Simulation summary

compound  symmetry  functional  volume [Å³ per atom]
Nb1 Ru2 Zr1  Fm-3m, No. 225  PET-OMAD-S (machine-learned potential)  16.1
Cs1 O4 Os1 Rb1  I-4, No. 82  OFR2  25.8
B1 Cu1 Hg2 S4  C2, No. 5  r2SCAN  19.3
Au2 Ge2 In2 Mg3  Cm, No. 8  PBEsol  20.8